With PBEsol ΔSCF on r²SCAN+rVV10 geometries, we obtain for a surface Si atom (bonded to 3 N, and to O of the adsorbate; 0.3 Å below the adsorbate-free surface's top heavy atom) beside reacted Mo(CO)6 (split into C5MoO5 (on N and Si) and CO (on N and Si)) on bare (0001) face of beta-Si3N4 (surface coverage 0.67 nm⁻²) (remark: its lab check passed, but had no case like this; the surface is metastable, as it has a lower form; other products may be lower) a Si 2p3/2 BE (vs. E_vac of the adsorbate-free surface, one-point calibration to experiment) of 106.93 eV and a Si 2p3/2 core-level shift with respect to the substrate line of 0.20 eV.